Computed values

| crystal | space group | case | functional | remark | result |
|---|---|---|---|---|---|
| C40 TaSi2 | P6222 | - | r²SCAN | not checked against measurements | share of the projected density of states at the Fermi level (Ta s orbitals) 1 %; share of the projected density of states at the Fermi level (Ta p orbitals) 1 %; share of the projected density of states at the Fermi level (Ta d orbitals) 69 %; share of the projected density of states at the Fermi level (Si s orbitals) 3 %; share of the projected density of states at the Fermi level (Si p orbitals) 22 %; share of the projected density of states at the Fermi level (Si d orbitals) 4 % |
| cubic SrTiO3 | Pm-3m | Fe on Ti's site | HSE | - | distance from the Fe atom to its nearest neighbour, O (charge -2) 2.04 Å; displacement of the Fe atom from the lattice site (charge -2) 0.00 Å |
| amorphous InGaZnO4 | - | O atom (bonded to 2 Ga and 1 Zn at 1.85 to 1.93 Å), defect-free, quenched sample 5 | HSE06 on r²SCAN geometries | such values missed their lab check; a learned potential made the glass | quadrupole coupling C_Q of ¹⁷O 5.97 MHz |
| SrTiO3 (perovskite, 4 f.u.) with Sc-for-Ti substitution (×1) and interstitial H (×1) | - | stress-free P1 cell, most stable ordering found, pseudocubic frame with a ≤ b ≤ c | r²SCAN+rVV10 | not checked against measurements; omits the quantum motion that keeps real SrTiO3 non-polar; includes local shifts around the defects | mean polar displacement of Ti along a 0.003 Å; mean polar displacement of Ti along b 0.046 Å; mean polar displacement of Ti along c 0.100 Å |